PBEsol predicts that tetragonal Al3P2As [I-4m2, tetragonal] ((001) plane strained biaxially by +0.5%) has a strain energy of 0.373 meV per atom and an average of the two in-plane principal stresses (tension taken as positive) of 0.588 GPa.
PBEsol predicts that cubic LiLuNiSn [F-43m, cubic] has a min. optical phonon freq. at Γ (imag. as negative) of 148.8 cm^-1 and a n_e − n_o of 0.000.